Calculated properties

When an O atom (neighbours Zn at 2.00 Å (which has 4 O), In at 2.10 Å (5 O), Ga at 2.16 Å (5 O), In at 2.19 Å (5 O); 2.13 Å from the defect) at an O vacancy holding one H (charge +1; as H on metal; the missing O was bonded to 1 In, 2 Ga and 1 Zn; nearest metals Ga at 1.8 Å, Zn at 2.1 Å, In at 2.3 Å, Ga at 2.3 Å and Ga at 3.4 Å) in amorphous-phase InGaZnO₄ is calculated with r²SCAN (remark: such values missed their lab check; a learned potential made the glass), the ¹⁷O quadrupole coupling C_Q (eQV_zz/h) is -2.10 MHz and the EFG asymmetry parameter η is 0.78.